Simulation summary

At the r2SCAN+rVV10 level, KMgIrCl₆ (P3̄1c, #163) shows an electron occupation of the 3p subshell per potassium atom of 6.0, a band center ε_3p − E_VBM of occupied K states of -12.61 eV, an electron occupation of the 5d subshell per iridium atom of 7.4, a band center ε_5d − E_VBM of occupied Ir states of -2.08 eV, an electron occupation of the 3p subshell per chlorine atom of 5.5 and a band center ε_3p − E_VBM of occupied Cl states of -3.10 eV. At the r2SCAN meta-GGA level, Ca6ZnIn5 (Cmmm) shows an electron occupation of the 3d subshell per zinc atom of 10, a DOS-weighted average of E − EF over occupied Zn 3d states of -7.18 eV, an electron occupation of the 5s subshell per indium atom of 1.6, a DOS-weighted average of E − EF over occupied In 5s states of -5.27 eV, an electron occupation of the 5p subshell per indium atom of 2.9 and a DOS-weighted average of E − EF over occupied In 5p states of -1.52 eV.